* Ru(0001)-(2×2)-O (0.25 ML, hcp sites), reaction HfCl4 → HfCl3* + Cl* at a full inhibitor layer of (dimethylamino)trimethylsilane (bound by SiMe3(NMe2) → SiC3H9* + C2H6N*; 1.1 per nm²), less one molecule per cell,, at a gas pressure of 10 Pa, in a 1.76 nm² simulation cell: transition-state theory on optB88-vdW//r2SCAN+rVV10 (remark: not checked against measurements; the product can fall back, so it assumes a further step that takes 1 s; with estimated vibrations) log10(net TOF / s⁻¹) at 150 °C, without competing reactions -3.3, log10(net TOF / s⁻¹) at 250 °C, without competing reactions -2.6, log10(net TOF / s⁻¹) at 350 °C, without competing reactions -2.1
* bare (110) face of tungsten, reaction Mo(NMe2)4 → Mo(NMe2)3* + NMe2* (Mo(NMe2)4 = tetrakis(dimethylamido)molybdenum) at a full inhibitor layer of aniline (bound by aniline → C6H6N* + ½ H2; 2.7 per nm²), less one molecule per cell,, at a gas pressure of 10 Pa, in a 1.48 nm² simulation cell: transition-state theory on optB88-vdW//r2SCAN+rVV10 (remark: not checked against measurements; a higher saddle may lie on the way; its electronic state is in doubt; the product can fall back, so it assumes a further step that takes 1 s; with estimated vibrations) log10(net TOF / s⁻¹) at 150 °C, without competing reactions -13.8, log10(net TOF / s⁻¹) at 250 °C, without competing reactions -14.6, log10(net TOF / s⁻¹) at 350 °C, without competing reactions -15.1
* bare TiN(100), reaction [C4H9S]* + Si2Cl6 → Cl* + [C4H9S]Si(SiCl3)Cl2 at a full inhibitor layer of butanethiol (bound by BuSH → C4H9S* + ½ H2; 5.6 per nm²), 1.78 nm² cell, gas at 10 Pa: transition-state theory on optB88-vdW//r2SCAN+rVV10 (remark: not checked against measurements; from a constrained structure, not a true saddle; the final products' energy is unknown; the reference layer relaxed to a lower form; the top may be a constrained point on the way into the layer; with estimated vibrations) log10(net TOF / s⁻¹) at 250 °C, without competing reactions -30.0, log10(net TOF / s⁻¹) at 400 °C, without competing reactions -23.6, log10(net TOF / s⁻¹) at 550 °C, without competing reactions -19.5
* (101) surface of α-cristobalite SiO2 at a coverage of 4.9 OCH3 nm⁻², reaction HfCl4 → HfCl3* + Cl* (opening one of the surface's Si-O bonds), at a gas pressure of 10 Pa, in a 1.63 nm² simulation cell: transition-state theory on HSE06-D3(BJ)//r2SCAN+rVV10 (remark: r2SCAN+rVV10 missed its lab check on sticking probabilities; a higher saddle may lie on the way; the product can fall back, so it assumes a further step that takes 1 s; with estimated vibrations) log10(net TOF / s⁻¹) at 150 °C, without competing reactions -20.8, log10(net TOF / s⁻¹) at 250 °C, without competing reactions -19.7, log10(net TOF / s⁻¹) at 350 °C, without competing reactions -18.9, log10(net TOF / s⁻¹) at 450 °C, without competing reactions -18.3
* non-crystalline HfO2 with 6.7 surface OH groups per square nanometer, reaction [C4H10O3Si]H* + Hf(NMe2)4 → [C4H10O3Si]Hf(NMe2)3* + HNMe2 (Hf(NMe2)4 = tetrakis(dimethylamido)hafnium) at a full inhibitor layer of butyltrihydroxysilane (bound by Si(nBu)(OH)3 + OH* → SiC4H11O3* + H2O; 4.2 per nm²), less one molecule per cell,, at a gas pressure of 10 Pa, in a 1.19 nm² simulation cell: transition-state theory on ωB97M-V//r2SCAN+rVV10 (remark: not checked against measurements; one patch of a glass that a learned potential made; the reference layer relaxed to a lower form; with estimated vibrations) log10(net TOF / s⁻¹) at 150 °C, without competing reactions 4.1, log10(net TOF / s⁻¹) at 250 °C, without competing reactions 3.7, log10(net TOF / s⁻¹) at 350 °C, without competing reactions 2.5
* bare (111) face of copper, reaction Ru(tmm)(CO)3 → Ru(tmm)(CO)2* + CO* (Ru(tmm)(CO)3 = tricarbonyl(trimethylenemethane)ruthenium) at a full inhibitor layer of p-toluidine (bound by toluidine → C7H8N* + ½ H2; 4.0 per nm²), at a gas pressure of 10 Pa, in a 1.48 nm² simulation cell: transition-state theory on rev-vdW-DF2//r2SCAN+rVV10 (remark: not checked against measurements; a surface atom is drawn up, over an unknown barrier; an unconfirmed saddle; the inhibitors move aside, over an unknown barrier; the product can fall back, so it assumes a further step that takes 1 s; with estimated vibrations) log10(net TOF / s⁻¹) at 150 °C, without competing reactions -29.1, log10(net TOF / s⁻¹) at 250 °C, without competing reactions -26.1, log10(net TOF / s⁻¹) at 350 °C, without competing reactions -24.0
* bare (111) face of rhodium, reaction Hf(NMe2)4 → Hf(NMe2)3* + NMe2* (Hf(NMe2)4 = tetrakis(dimethylamido)hafnium), at a gas pressure of 10 Pa, in a 0.99 nm² simulation cell: transition-state theory on optB88-vdW//r2SCAN+rVV10 (remark: r2SCAN+rVV10 missed its lab check on sticking probabilities; crowded by its periodic images; its electronic state is in doubt; r2SCAN+rVV10's magnetism here may be an artefact; the product can fall back, so it assumes a further step that takes 1 s; with estimated vibrations) log10(net TOF / s⁻¹) at 150 °C, without competing reactions -7.7, log10(net TOF / s⁻¹) at 250 °C, without competing reactions -6.3, log10(net TOF / s⁻¹) at 350 °C, without competing reactions -5.4, log10(net TOF / s⁻¹) at 450 °C, without competing reactions -4.7
* pristine amorphous Al2O3, reaction HfCl4 → HfCl3* + Cl* at a full inhibitor layer of aniline (bound by aniline → C6H6N* + H*; 2.7 per nm²), at a gas pressure of 10 Pa, in a 1.11 nm² simulation cell: transition-state theory on r2SCAN+rVV10 (remark: not checked against measurements; one patch of a glass that a learned potential made; other bonds change too; the product can fall back, so it assumes a further step that takes 1 s; with estimated vibrations) log10(net TOF / s⁻¹) at 150 °C, without competing reactions -11.2, log10(net TOF / s⁻¹) at 250 °C, without competing reactions -11.5, log10(net TOF / s⁻¹) at 350 °C, without competing reactions -11.9
* amorphous Si3N4 with 4.3 NH2 and 4.3 NH per nm², reaction [C9H21NO3Si]H* + Ru(EtCp)2 → [C9H21NO3Si]Ru(EtCp)* + EtCpH (Ru(EtCp)2 = bis(ethylcyclopentadienyl)ruthenium) at a full inhibitor layer of (3-aminopropyl)triethoxysilane (bound by APTES → SiC9H22NO3* + H*; 1.7 per nm²), 1.16 nm² cell, gas at 10 Pa: transition-state theory on ωB97M-V//r2SCAN+rVV10 (remark: not checked against measurements; a spectator ligand has slipped on or left its metal; an unconfirmed saddle; its edge-sharing tetrahedra may be unusually reactive; one patch of a glass that a learned potential made; the reference layer relaxed to a lower form; the separated products may be too high; the slab has a lower form; with estimated vibrations) log10(net TOF / s⁻¹) at 150 °C, without competing reactions -39.8, log10(net TOF / s⁻¹) at 250 °C, without competing reactions -32.5, log10(net TOF / s⁻¹) at 350 °C, without competing reactions -27.4
* H-terminated 4H-SiC(0001) (one H per surface Si atom), reaction Si-H* + RuO4 → Si-(RuO4·H)*, at a gas pressure of 10 Pa, in a 0.98 nm² simulation cell: transition-state theory on HSE06-D3(BJ)//r2SCAN+rVV10 (remark: r2SCAN+rVV10 missed its lab check on sticking probabilities; on the hexagonally stacked one of this polytype's two terraces; with estimated vibrations) log10(net TOF / s⁻¹) at 150 °C, without competing reactions 0.2, log10(net TOF / s⁻¹) at 250 °C, without competing reactions 0.4, log10(net TOF / s⁻¹) at 350 °C, without competing reactions 0.5, log10(net TOF / s⁻¹) at 450 °C, without competing reactions 0.7
* clean C54-TiSi2(001), reaction Hf(NMe2)4 → C8H23HfN4* + H* (by C-H scission; Hf(NMe2)4 = tetrakis(dimethylamido)hafnium) at a full inhibitor layer of bis(dimethylamino)dimethylsilane (bound by SiMe2(NMe2)2 → SiC4H12N* + C2H6N*; 1.3 per nm²), at a gas pressure of 10 Pa, in a 1.57 nm² simulation cell: transition-state theory on rev-vdW-DF2//r2SCAN+rVV10 (remark: not checked against measurements; a product has no bond to the surface, and might desorb; assumes that the H is carried off; the slab has a lower form; with estimated vibrations) log10(net TOF / s⁻¹) at 150 °C, without competing reactions -17.9, log10(net TOF / s⁻¹) at 250 °C, without competing reactions -15.9, log10(net TOF / s⁻¹) at 350 °C, without competing reactions -14.6
* Si(100)-(2×1):Cl with one Cl per dimer atom, reaction RuCp2 → Ru(C5H5)* + C5H5* (opening one of the surface's Si-Si bonds; RuCp2 = bis(cyclopentadienyl)ruthenium), at a gas pressure of 10 Pa, in a 1.18 nm² simulation cell: transition-state theory on rev-vdW-DF2//r2SCAN+rVV10 (remark: this method missed its lab check on sticking probabilities; the product can fall back, so it assumes a further step that takes 1 s; with estimated vibrations) log10(net TOF / s⁻¹) at 150 °C, without competing reactions -47.8, log10(net TOF / s⁻¹) at 250 °C, without competing reactions -41.2, log10(net TOF / s⁻¹) at 350 °C, without competing reactions -36.7, log10(net TOF / s⁻¹) at 450 °C, without competing reactions -33.4
* non-crystalline Ta2O5 with 4.7 surface OH groups per square nanometer, reaction Mo(MeCp)(CO)2(NO) → Mo(MeCp)(CO)(NO)* + CO (Mo(MeCp)(CO)2(NO) = dicarbonyl(methylcyclopentadienyl)(nitrosyl)molybdenum), at a gas pressure of 10 Pa, in a 1.27 nm² simulation cell: transition-state theory on optB88-vdW//r2SCAN+rVV10 (remark: r2SCAN+rVV10 missed its lab check on sticking probabilities; one patch of a glass that a learned potential made; other bonds change too; the slab has a lower form; with estimated vibrations) log10(net TOF / s⁻¹) at 150 °C, without competing reactions -4.7, log10(net TOF / s⁻¹) at 250 °C, without competing reactions -3.4, log10(net TOF / s⁻¹) at 350 °C, without competing reactions -3.3, log10(net TOF / s⁻¹) at 450 °C, without competing reactions -3.2
* bare (110) face of molybdenum, reaction CH3S* → CH3* + S* at a full inhibitor layer of methanethiol (bound by MeSH → CH3S* + ½ H2; 7.8 per nm²), supercell area of 1.54 nm²: transition-state theory on optB88-vdW//r2SCAN+rVV10 (remark: r2SCAN+rVV10 missed its lab check on layers' densities and losses; the product can fall back, so it assumes a further step that takes 1 s; the products may lie far above their lowest places; with estimated vibrations) log10(net TOF / s⁻¹) at 150 °C, without competing reactions 2.7, log10(net TOF / s⁻¹) at 250 °C, without competing reactions 2.1, log10(net TOF / s⁻¹) at 350 °C, without competing reactions 1.7
* native Mo oxide modelled as amorphous MoO3 at an OH density of 4.1 nm⁻², after the reaction O-H* + MoOF4 → O-MoOF3* + HF, reaction MoOF3* + H2 → MoHF3(OH)*, at a gas pressure of 10 Pa, in a 1.46 nm² simulation cell: transition-state theory on r2SCAN+rVV10 (remark: not checked against measurements; from a constrained structure, not a true saddle; one patch of a glass that a learned potential made; the precursor's own reaction is doubtful; the product can fall back, so it assumes a further step that takes 1 s; with estimated vibrations) log10(net TOF / s⁻¹) at 150 °C, without competing reactions -22.3, log10(net TOF / s⁻¹) at 250 °C, without competing reactions -20.0, log10(net TOF / s⁻¹) at 350 °C, without competing reactions -18.4, log10(net TOF / s⁻¹) at 450 °C, without competing reactions -17.3